Computed values

compound & space group & functional & energy of formation [eV/atom] \\
\hline
Sc2ZnSnO6 & P-6m2 & GGA-PBE & -2.28 \\